DFT results

r²SCAN predicts that Na2Mg2FeH8 in Pbam has a m$_{h}$* along b of 11 m_0, a hole mass parallel to the c-axis of 13 m_0 and a m$_{h}$* (∥ a) of 16 m_0.
r²SCAN+rVV10 shifted to the HSE06 gap predicts that RbNp2Cl7 in Cmmm has a long-wavelength index of refraction of 1.72, an ion-clamped dielectric constant of 2.97, a n(589 nm) of 1.75, a birefringence in the long-wavelength limit of 0.022, a birefringence at 589 nm of 0.026 and an Abbe number of 29.
r²SCAN with spin–orbit coupling predicts that monoclinic AuYS$_{2}$ in No. 15 has a r2SCAN+SOC band gap of 1.56 eV.
r²SCAN gives rhombohedral SnPd$_{2}$Sc$_{2}$ in No. 166 a mean imaginary part of the interband dielectric function from 800 to 2500 nm of 31.
r²SCAN+U gives orthorhombic CuLiP$_{3}$O$_{9}$ in No. 19 an average spin moment m$_{s}$ per Cu site including the moments it induces of 1 Bohr magnetons.
r²SCAN+U+rVV10 predicts that triclinic MnTlK$_{2}$Cl$_{8}$ in No. 2 has an energy above the ground-state hull of 31 meV atom⁻¹, a density ρ of 3.10 g/cm³ and a ΔH$_{f}$ (incl. SOC) of -1.456 eV/atom.
r²SCAN predicts that tetragonal Pt$_{5}$YSb in No. 123 (remark: metallic, and in good metals electrons carry most of the heat) has an electronic thermal conductivity LσT at 300 K (Wiedemann–Franz) of 43 W/(m K), a B/G of 3.11, a longitudinal sound velocity of 4.06 km/s, a sound velocity v$_{T}$ (shear mode) of 1.93 km/s, a Debye sound velocity v$_{D}$ of 2.17 km/s, a θ$_{D}$ of 246 K and a theoretical minimum κ$_{L}$ of 0.64 W/(m K).
r²SCAN predicts that La2Rh4CuSb3 in P-4m2 has an ε$_{1}$ at 633 nm of 1.4 and an absorptive part ε$_{2}$ of the complex permittivity for 633 nm light of 16.